DFT results

## Li₂BeSnSe₄ (space group Pc, #7)
r2SCAN+rVV10 results
energy of formation: -0.95 eV/atom

## BeSO₄ (space group Pc, #7)
PBE0 results
energy of formation: -1.92 eV/atom
observed: BeSO4 (α, I-4): formation enthalpy = -288.05 kcal/mol, or -2.0818 eV/atom (298 K)

## NiAs-type IrSn
DFT-PBE results
energy of formation: -0.20 eV/atom

## Gd2MnO6 (space group I-42m)
DFT-PBE results
energy of formation: -2.53 eV/atom